According to HSEsol, RuPdGa2(110) surface in P4/mmm, no. 123 (6.5 Å thick layer) has a calculated band gap of 0.00 eV.

According to PBEsol, Sr5Au4Ge(110) surface in P4/mmm, no. 123 (10.6 Å thick layer) has a calculated band gap of 0.00 eV.

At the PBE0 level, Sn2Si5C in I-4, no. 82 shows a calculated band gap of 1.50 eV.

According to HISS, MgSc5N6(010) surface in C2/m, no. 12 (14.2 Å thick layer) has a calculated band gap of 0.00 eV.